First-principles data

In experiments on unstrained GaN (P63mc), the band gap is 3.4 eV (bulk). hexagonal GaN (+4.5% shear strain between [0001] and [1-100]) was studied in hybrid DFT (HSE06), where its computed VBM–CBM gap equals 3.07 eV.

MgLa2Y (P4mm) (-0.8% biaxial strain in the (001) plane) was studied in hybrid DFT (HSE06), where its computed VBM–CBM gap equals 0.00 eV.

Within HSE06+D3(BJ), ZnBiI (zinc bismuth iodide) (Cmcm, orthorhombic) is found to have a computed VBM–CBM gap of 0.52 eV.

Zr2Ni2Ga (Cmmm) was studied in hybrid DFT (HSE06), where its computed VBM–CBM gap equals 0.00 eV.

Au₃In intermetallic (Pm3̄m, cubic) was studied in r2SCAN+rVV10, where its computed VBM–CBM gap equals 0.00 eV.

In the lab, unstrained SiO2 (phase not stated) shows a band gap of 9.0 eV (indirect). SiO₂ (Ibam, orthorhombic) (-1.2% uniaxial strain along [100]) was studied in hybrid DFT (HSE06), where its computed VBM–CBM gap equals 7.65 eV.

Within HSE03, YPd intermetallic (Cmcm, orthorhombic) (+2.4% uniaxial strain along [010], other dimensions held) is found to have a computed VBM–CBM gap of 0.00 eV.

Within r2SCAN+rVV10, NbSi (niobium silicide) (P2₁3, cubic) is found to have a computed VBM–CBM gap of 0.00 eV.